First-principles data

According to r²SCAN, ScAgAu2 (space group Pmmn) has an electric field gradient (EFG) Vzz at gold nuclei of 3.65 ×10²¹ V/m², a quadrupole asymmetry parameter for gold of 0.17, a magnitude of CQ(Au) of 48.2 MHz and a highest-frequency Au NQR line of 24.2 MHz. According to r²SCAN, Y2Pt2Al (space group Immm, #71) has an electric field gradient (EFG) Vzz at platinum nuclei of 29.3 ×10²¹ V/m² and a quadrupole asymmetry parameter for platinum of 0.54. At the r²SCAN level, CoIr4Ga3 (space group I4/mmm, #139) shows an electric field gradient (EFG) Vzz at iridium nuclei of 3.72 ×10²¹ V/m² and a quadrupole asymmetry parameter for iridium of 0.53. According to r²SCAN, Pt2AuZn7 (space group P3m1, #156) has an electric field gradient (EFG) Vzz at gold nuclei of 14.1 ×10²¹ V/m², a quadrupole asymmetry parameter for gold of 0.00, a magnitude of CQ(Au) of 187 MHz and a highest-frequency Au NQR line of 93.5 MHz. According to r²SCAN, Pd3AuSn2 (space group Pmc2_1, #26) has an electric field gradient (EFG) Vzz at gold nuclei of -5.67 ×10²¹ V/m², a quadrupole asymmetry parameter for gold of 0.49, a magnitude of CQ(Au) of 75.1 MHz and a highest-frequency Au NQR line of 39.0 MHz. At the r²SCAN level, Mg5Au2Ga (space group Pbam) shows an electric field gradient (EFG) Vzz at gold nuclei of -5.88 ×10²¹ V/m², a quadrupole asymmetry parameter for gold of 0.79, a magnitude of CQ(Au) of 77.8 MHz and a highest-frequency Au NQR line of 42.7 MHz. According to r²SCAN+rVV10, RbKAu2Te2 (space group P-3m1, #164) has an electric field gradient (EFG) Vzz at gold nuclei of 39.5 ×10²¹ V/m², a quadrupole asymmetry parameter for gold of 0.00, a magnitude of CQ(Au) of 522 MHz and a highest-frequency Au NQR line of 261 MHz. At the r²SCAN level, LiHg2IO6 (space group R-3, #148) shows an electric field gradient (EFG) Vzz at mercury nuclei of 33.3 ×10²¹ V/m², a quadrupole asymmetry parameter for mercury of 0.00, a magnitude of CQ(Hg) of 311 MHz and a highest-frequency Hg NQR line of 156 MHz. At the r²SCAN level, Pd12Pt5Au (space group C2/m, #12) shows an electric field gradient (EFG) Vzz at gold nuclei of 0.76 ×10²¹ V/m², a quadrupole asymmetry parameter for gold of 0.25, a magnitude of CQ(Au) of 10.0 MHz and a highest-frequency Au NQR line of 5.07 MHz. According to r²SCAN+rVV10, AuSnSe2 (space group R-3m, #166) has an electric field gradient (EFG) Vzz at gold nuclei of -39.8 ×10²¹ V/m², a quadrupole asymmetry parameter for gold of 0.00, a magnitude of CQ(Au) of 526 MHz and a highest-frequency Au NQR line of 263 MHz. According to r²SCAN, Y3Ir (space group Pnma, #62) has an electric field gradient (EFG) Vzz at iridium nuclei of 22.4 ×10²¹ V/m², a quadrupole asymmetry parameter for iridium of 0.42, a magnitude of CQ(Ir) of 443 MHz and a highest-frequency Ir NQR line of 228 MHz. At the r²SCAN+rVV10 level, AuAlS2 (space group C2/c) shows an electric field gradient (EFG) Vzz at gold nuclei of -45.9 ×10²¹ V/m², a quadrupole asymmetry parameter for gold of 0.11, a magnitude of CQ(Au) of 607 MHz and a highest-frequency Au NQR line of 304 MHz.